Calculated properties

DFT (r2SCAN) run on CuAu-I ordered InGaAs2 (space group P-4m2), Ru substituting for Ga, In and Ga in alternate (001) planes (the real alloy is mostly random), charge +1 finished: average net Bader charge of 4 arsenic atoms at a distance of 2.4 Å from the defect centre = -0.49 e, q_Bader(Ga) for one atom 4.1 Å from the defect center = 0.66 e, average net Bader charge of 2 indium atoms at a distance of 4.1 Å from the defect centre = 0.69 e, average net Bader charge of 3 gallium atoms at a distance of 4.2 Å from the defect centre = 0.66 e, average net Bader charge of 6 indium atoms at a distance of 4.2 Å from the defect centre = 0.69 e
DFT (r2SCAN) run on zincblende GaAs (space group F-43m), Ni interstitial defect, charge 0, atom: As with 1 Ni at 2.39 Å and 4 Ga at 2.44 to 2.52 Å, 2.4 Å from the defect finished: ground-state Bader charge of As = -0.67 e, Bader charge difference Δq of As (defective minus pristine crystal) = 0.00 e